Crystal & Symmetry & Method & Theoretical E_gap [eV] \\
\hline
Sr2HfS4 (strontium hafnium sulfide) & #55 & r2SCAN & 1.9 \\